Computed values

According to r2SCAN+rVV10, a surface In atom (bonded to 5 O, and to Br of the adsorbate; 1.6 Å below the adsorbate-free surface's top heavy atom) beside reacted HBr (split into Br (on In) and H (on O)) on hydroxylated bixbyite In2O3(111) substrate with 3.4 × 10¹⁴ bridging OH groups/cm² (surface coverage 0.56 nm⁻²) (remark: other products may be lower) has a shortest bond length In-O of 2.08 Å, a longest bond length In-O of 2.34 Å and a bond length In-Br (to the adsorbate) of 2.65 Å.
According to HSE06 hybrid DFT, the Be–Ti complex (Be_{Si}–Ti_{Si}) in 4H-silicon carbide (4H polytype, charge -1, spin 1/2, on the hexagonal site of Si and the quasi-cubic site of Si, about C1 symmetry, nucleus: C with 4 Si at 1.89 to 1.90 Å, 2.96 Å from the atom with the most spin) has a principal ¹³C hyperfine value (smallest in size) of 5.14 MHz, a principal ¹³C hyperfine value (middle in size) of 5.33 MHz, a principal ¹³C hyperfine value (largest in size) of 24.5 MHz and a core-polarization part of the isotropic ¹³C hyperfine coupling of -7.00 MHz.
According to r2SCAN on r2SCAN+rVV10 geometries, intact adsorbed W(CO)6 on a-InGaZnO4 with OH coverage of 6.9 nm⁻² (surface coverage 0.86 nm⁻²) (remark: one small patch, and a learned potential made the glass; the surface is metastable, as it has a lower form) has a shift of the vacuum level by the adsorbate (relative to the adsorbate-free surface) of 0.18 eV.
According to GGA-PBEsol, the 8-formula-unit perovskite SrZrO3 cell containing 1 Sr in place of Zr and 1 vacant O site (most favorable arrangement found, cell and ions relaxed, space group P1, referred to pseudo-cubic axes a ≤ b ≤ c) (remark: not checked against measurements) has a lattice constant a of 4.098 Å, a lattice constant b of 4.122 Å, a lattice constant c of 4.151 Å, a volume per formula unit of 70.11 Å³, a mean bond angle at the anions that join octahedra of 153.4 degrees and a largest deviation of a cell angle from 90° of 0.7 degrees.
According to TASK, La on Si's site with added H near the interface of nitrided SiO2 on the polar faces of 4H-SiC (nitrided SiO2/4H-SiC interface 1 (Si face, (0001)), 2.9 Å into the 4H-SiC) (remark: one site in one model; one charge is only metastable; not checked against measurements) has a transition level above valence band of 4H-SiC (-1/-2) of 3.00 eV.
According to HSE06 ΔSCF, an O atom (bonded to 4 Zr at 2.15 to 2.68 Å; 5.1 Å from the defect's centre; 5.1 Å into the amorphous ZrO2 from the other interface) at an O vacancy (charge 0; 5.6 Å into the amorphous ZrO2 from the interface) in a stack of a-ZrO2-coated a-Al2O3 (remark: atoms' shifts narrowly missed their lab check; one small model of the interface) has a core-level O 1s binding-energy shift (relative to the same atom without the defect) of -0.09 eV.
At the r2SCAN meta-GGA level, the vacancy–O complex (V_{Si}–O_{i}) in zinc-blende Si0.5Ge0.5 (atomically ordered alloy, net magnetization 1 μB/cell (q = -1), 0 μB/cell (q = -2)) (remark: the same atoms are lower as another defect) shows a mass-weighted displacement ΔQ between the charge states (-1/-2) of 2.23 amu^½ Å and a largest displacement of an atom between the charge states (-1/-2) of 0.12 Å.
At the r2SCAN ΔSCF level, a Ga atom (with a share of the trapped electrons; neighbours O at 1.87, 1.97 and 1.99 Å; nearest metal Ga at 2.67 Å; 1.71 Å from the defect) at an O vacancy (charge 0; the missing O was bonded to 3 Ga; nearest metals Ga at 1.6 Å, Ga at 1.7 Å, Ga at 2.3 Å, Ga at 2.9 Å and Ga at 3.1 Å) in amorphous In-Ga oxide (In:Ga = 1:2) (remark: not checked against measurements; a learned potential made the glass) shows a core-level Ga 2p binding-energy shift (relative to its element's mean in the defect-free film) of -0.29 eV.
According to PBEsol on rescaled r2SCAN geometries, helium trapped by the ruthenium vacancy in ruthenium monosilicide (RuSi) (Pm-3m) (remark: not checked against measurements) has a log10 of the vacancies per host atom needed to trap half of the He (100 °C) of -58.4, a log10 of the vacancies per host atom needed to trap half of the He (400 °C) of -32.1 and a log10 of the vacancies per host atom needed to trap half of the He (800 °C) of -19.9.
According to DD-PBE0 on HSE06 geometries, a substitutional Bi impurity at the Hf site (Bi_{Hf}) in monoclinic hafnium oxide (P21/c) (charge 0, spin 1/2, about C1 symmetry, nucleus: O with 3 Hf at 2.15 to 2.22 Å, 1 Bi at 2.26 Å and 1 O at 2.47 Å, 2.26 Å from the atom with the most spin) (remark: this charge is never the stable one) has an isotropic ¹⁷O hyperfine coupling a of -57.1 MHz, an axial ¹⁷O hyperfine coupling b (A∥ = a + 2b) of -22.3 MHz, a quadrupole coupling eQVzz/h of ¹⁷O of -2.30 MHz and a net spin on the atom (in its Voronoi cell) of 0.134 electrons.
According to LDA + Kubo-Greenwood on PBEsol geometries, a random distribution of silicon vacancies in iron disilicide (FeSi2) (P4/mmm) (orientational average without atomic motion, starting from ferromagnetic order, defects on 9% of silicon positions or 6.2 out of 100 sites in the crystal) (remark: may be somewhat high, as the method gives the perfect crystal a resistivity too; the host has few or slow carriers, so it may be off severalfold; not fully relaxed) has a residual resistivity of one spin channel alone (spin parallel to the starting moments) of 280 μΩ cm and a residual resistivity of one spin channel alone (spin antiparallel to the starting moments) of 310 μΩ cm.
At the level of a mean-field microkinetic model on RPBE//rev-vdW-DF2 (worse than guessing on published processes), thermal ALD of CuAl2 on Al/Cu-terminated θ-CuAl2(101) from Cu(dmap)2, then Al(CH3)3 (doses: 10 Pa for 2 s then 100 Pa for 10 s, with 5 s purges, dmap: 1-dimethylamino-2-propoxide) (remark: this model missed its lab check; the precursor already loosens a ligand as it lands; the model has no sink for the precursor's carbon, so any that stays limits growth; saturation is unsure, as dense layers rebuild the surface; the cycles deposit an excess of the co-reactant's metal, with solid Al2O3 favoured; the co-reactant alone keeps depositing its own metal) shows a net Al growth per cycle (400 °C) of 21 atoms/nm² and a net Cu growth per cycle (400 °C) of 0.00 atoms/nm².